Simulation summary

Compound, System, Functional, Remark, "Core-level N 1s binding energy (from the vacuum level of the adsorbate-free surface, calibrated to one measured line) [eV]", Core-level N 1s binding-energy shift (relative to the substrate's own line) [eV]
β-Si3N4(0001) surface with 6.0 NH2 and 6.0 NH groups per nm², "N atom (in C7H13HfN2; bonded to 2 H and Hf; donating an H bond to N) of the adsorbed product of the step N-Hf(C5H5)(NMe2)2* + NH3 → N-Hf(C5H5)(NH2)(NMe2)* + HNMe2 (earlier: HfCp(NMe2)3 binds at N-H and loses NMe2 as HNMe2), coverage 0.67 per nm²", PBEsol ΔSCF on r2SCAN+rVV10 geometries, "its lab check passed, but had no case like this; the product may have lower forms", 401.44, 0.89